DFT results

crystal	space group	method	ΔH$_{f}$ [eV/atom]
zinc iron oxide ZnFeO$_{3}$	No. 2	r2SCAN+U	-1.43